DFT results

r2SCAN ΔSCF on r2SCAN+rVV10 geometries predicts that a C atom (bonded to 3 C) of intact adsorbed Pt(MeCp)Me3 on bare (10-10) face of GaN (surface coverage 1.01 nm⁻²) (remark: its lab check passed, but had no case like this; partly dissociated, with a bond stretched by over 18%; at best metastable, as a reacted form is lower) has a C 1s core-level binding energy (CLBE, from the surface's pre-adsorption vacuum level, aligned to one measured peak) of 289.43 eV.
PBEsol ΔSCF on r2SCAN+rVV10 geometries gives a C atom (in a molecule with no bond to the surface; bonded to 2 H and 2 C; one of 2 alike) of intact adsorbed trimethyl(pyrrolidino)silane on H/Ru(0001) (1 ML, fcc hollow) (surface coverage 0.99 nm⁻²) (remark: its lab check passed, but had no case like this) a C 1s binding energy (referenced to the Fermi level, calibrated to one measured line) of 284.36 eV.